Calculated properties

compound; system; method; remark; peak cross-section of the O K-edge absorption (the only peak) [Mb]
amorphous InGaZnO4 (cooled at 3 K/ps); O atom (neighbours Ga at 1.83 Å (which has 4 O), Zn at 1.91 Å (5 O), In at 2.14 Å (5 O)), defect-free, quenched sample 1, 1 eV broadening, energy scale calibrated to ZnO's measured peak; LAK with a full core hole on r²SCAN geometries; "not checked against measurements; a learned potential made the glass"; 1.18